Cd$_2$GaLiSe$_4$ (space group I-42m) by PBEsol+U -> average electron effective mass 0.13 m0
Al$_3$NbRh$_2$ (space group P4/mmm), (110) face, 6.2 Å thick layer by DFT-HSE06 (remark: doubtful: it includes the strain energy of another functional's geometry) -> surface energy γ 2.12 J m-2
AlHf$_3$N (space group Cmcm), substitutional Cd impurity at the Hf site ($\mathrm{Cd_{Hf}}$) (14-fold site), 1-in-18 replacement by PET-OMAD-S (machine-learned potential) -> substitution energy 2.26 eV
Mg$_8$Pd$_2$Sn$_3$ (space group Cmmm) by DFT-r2SCAN -> cell volume per atom 22.2 Å³/atom
FeRh$_4$ (space group I4/mmm) by DFT-PBEsol (remark: not the ground state) -> electronic DOS in a window of about ±0.4 eV centered on the Fermi energy 1.327 states/eV per atom, electron spin polarization in an energy window around E$_F$ 3.47 %, maximum local spin moment 2.452 Bohr magnetons
tetragonal YC2 (space group I4/mmm) by DFT (LDA) -> electronic DOS in a window of about ±0.4 eV centered on the Fermi energy 0.249 states/eV per atom
ordered Sr$_{0.5}$Ca$_{0.5}$ZnO$_2$ (space group Pmn2$_1$) by DFT-PBEsol (remark: doubtful) -> hole effective mass m$_h$* harmonically averaged over directions 2.530 m0
Cd$_2$S$_2$SeZn (space group Cm), substitutional Al impurity at the Zn site ($\mathrm{Al_{Zn}}$), 1-in-5 replacement by DFT-r2SCAN -> length of lattice vector a 7.196 angstrom, cell length b 12.27 angstrom, lattice constant c 4.113 angstrom, ⟨d$_{NN}$⟩ (dopant site, 4-fold coordination) 2.348 angstrom, change in average atomic volume 1.349 %
Pd$_2$SbSn$_4$ (space group R-3m), substitutional Co impurity at the Pd site ($\mathrm{Co_{Pd}}$), 1-in-8 replacement by r2SCAN+rVV10 -> electronic DOS in a window of about ±0.4 eV centered on the Fermi energy 0.479 states/eV per atom
Cd4ZrTiO8 (space group P2221) by DFT-r2SCAN -> cell volume per atom 13.8 Å³/atom
Al$_5$CoNiRu$_3$ (space group P4mm) by r2SCAN-L -> electronic DOS in a window of about ±0.4 eV centered on the Fermi energy 0.571 states/eV per atom
Co$_5$P$_2$Sr (space group Immm) by PET-OMat-S (machine-learned potential) -> ΔE$_f$ -0.42 eV per atom